| Crystal | Space group | Case | Method | Remark | Result |
|---|---|---|---|---|---|
| MnSiN2 | Pna21 | - | r2SCAN and HSE06 | - | highest thickness-shear piezoelectric coupling K² 2.8 %; maximum effective transverse piezoelectric stress constant of a clamped thin film 0.80 C/m2; highest piezoelectric harvester figure of merit 6.7 GPa |
| DyPt3B | P4mm, No. 99 | - | r²SCAN | - | Dy phonon band center 95 cm^-1; Pt phonon band center 117 cm^-1; B phonon band center 478 cm^-1 |
| zinc metaborate (ZnB2O4) | C2/c, No. 15 | - | r²SCAN | without LO-TO splitting | highest optical phonon frequency at Γ 1135 cm^-1 |
| K3Nb3O6(BO3)2 | P31m | electrons | r2SCAN with spin–orbit coupling | - | S (600 K, doping 1e+18 cm⁻³) -582 μV/K; S (600 K, doping 1e+19 cm⁻³) -386 μV/K; S (600 K, doping 1e+20 cm⁻³) -207 μV/K; S (600 K, doping 1e+21 cm⁻³) -86 μV/K |
| Cd2GeP4 | Pnma | electrons | r2SCAN with spin–orbit coupling | The undoped crystal's own electrons and holes change the coefficient by 10 μV/K or more up to 10¹⁸ per cm³ at 900 K, and the second set's often at heavier doping and lower temperature too. Those values hang on the gap, and on giving electrons and holes the same relaxation time. r2SCAN usually makes a gap too narrow. HSE06 gives these bands a gap of 1.26 eV | S (300 K, doping 1e+18 cm⁻³) -495 μV/K; S (300 K, doping 1e+19 cm⁻³) -303 μV/K; S (300 K, doping 1e+20 cm⁻³) -138 μV/K; S (300 K, doping 1e+21 cm⁻³) -24 μV/K |
| La2CuFeO6 | R-3, No. 148 | - | r2SCAN+U and HSE06 | - | highest LO frequency of the IR-active modes 637 cm^-1 |
| CsSmS2 | R-3m, No. 166 | conduction-band electrons | HSE | - | S (300 K, doping 1e+18 cm⁻³) -514 μV/K; S (300 K, doping 1e+19 cm⁻³) -318 μV/K; S (300 K, doping 1e+20 cm⁻³) -139 μV/K; S (300 K, doping 1e+21 cm⁻³) -36 μV/K |
| SrNiPuO6 | C2/c | at 300 K | r2SCAN+U | - | cubic-to-harmonic force ratio in percent at classical thermal displacements 15; Γ_4ph as a percentage of Γ_total for heat-carrying phonons 5; coherences' conductivity κ_C as a percentage of total lattice thermal conductivity 5 |